According to DFT-HSE06, LaBN2 (space group P21) has a calculated least direct gap of 2.93 eV. According to DFT-HSE06, ordered HgAs1.5P0.5 (space group Pc) has a calculated least direct gap of 1.07 eV. At the DFT-HSE06 level, Zr2HfO6 (space group Imma) shows a calculated least direct gap of 5.59 eV. At the r2SCANh level, Ga2Sr3As4 (space group C2/c) shows a calculated least direct gap of 1.65 eV, a calculated band gap with spin-orbit coupling of 1.51 eV, a density of 4.80 g/cm³ and an energy above competing phases of -5 meV/atom. In experiments on it, the density is 4.847 g/cm³ (single crystal, 200 K, calculated from X-ray cell). At the DFT-r2SCAN level, TaZn3Y3Ba5O15 (space group P6_3mc) shows a calculated least direct gap of 4.17 eV. According to HSE06+D3, WTeSe (space group P-6m2) has a calculated least direct gap of 1.17 eV, a calculated band gap with spin-orbit coupling of 0.86 eV, a density of 10.34 g/cm³ and an energy above competing phases of 33 meV/atom. At the DFT-HSE06 level, In2AgRbTe4 (space group C2/c) shows a calculated least direct gap of 1.57 eV. At the DFT-HSE06 level, In2AgCsTe4 (space group P3_121) shows a calculated least direct gap of 0.94 eV. According to DFT-HSE06, AgRb2AsSe4 (space group Fddd) has a calculated least direct gap of 1.86 eV and a calculated band gap with spin-orbit coupling of 1.68 eV. At the DFT-HSE06 level, CsHTe (space group I4/m) shows a calculated least direct gap of 2.98 eV. At the DFT-HSE06 level, Mo4Lu2O15 (space group P2_1/c) shows a calculated least direct gap of 5.01 eV, a density of 4.88 g/cm³ and an energy above competing phases of 21 meV/atom. According to DFT-HSE06, scheelite-type ReTlO4 has a calculated least direct gap of 3.82 eV and a calculated band gap with spin-orbit coupling of 3.68 eV. At the DFT-HSE06 level, ordered K0.5Na0.5LiMgSiS4 (space group Pca2_1) shows a calculated least direct gap of 4.77 eV. At the r2SCANh level, YHfTaO6 (space group P312) shows a calculated least direct gap of 5.62 eV, a calculated band gap with spin-orbit coupling of 5.58 eV, a density of 7.67 g/cm³ and an energy above competing phases of 84 meV/atom. At the DFT-HSE06 level, SiSF8 (space group R3) shows a calculated least direct gap of 7.15 eV. At the DFT-HSE06 level, ScHf2Ir2PtSnBiTe (space group Imm2) shows a calculated least direct gap of 0.41 eV.